Simulation summary

Cu$_3$EuO$_4$ (space group Pm-3n), temperature: 300, mass of: Eu, mass: 87.6 by Boltzmann equation in r²SCAN+U, with Eu's mass set to 87.6 => average phonon linewidth-to-frequency ratio at 300 K from the r2SCAN+U Boltzmann transport equation with the mass of one element modified 2.70 %, off-diagonal fraction of the phonon thermal conductivity at 300 K in an r2SCAN+U BTE calculation with the mass of one atomic species changed 11.00 %, proportion of heat-carrying phonon scattering caused by 4-phonon interactions at 300 K (Peierls-Boltzmann equation, r2SCAN with a Hubbard U correction, one element assigned a different mass) 4.0 %, phonon MFP at 50% κ$_L$ accumulation at 300 K from the r2SCAN+U BTE with the atomic mass of one element modified 13.7 nm
NbCrO$_4$ (space group C2/m), temperature: 300, mass of: Nb, mass: 180.9 by Boltzmann equation in r²SCAN+U, with Nb's mass set to 180.9 => average phonon linewidth-to-frequency ratio at 300 K from the r2SCAN+U Boltzmann transport equation with the mass of one element modified 1.00 %, off-diagonal fraction of the phonon thermal conductivity at 300 K in an r2SCAN+U BTE calculation with the mass of one atomic species changed 1.14 %, proportion of heat-carrying phonon scattering caused by 4-phonon interactions at 300 K (Peierls-Boltzmann equation, r2SCAN with a Hubbard U correction, one element assigned a different mass) 3.4 %, phonon MFP at 50% κ$_L$ accumulation at 300 K from the r2SCAN+U BTE with the atomic mass of one element modified 99.9 nm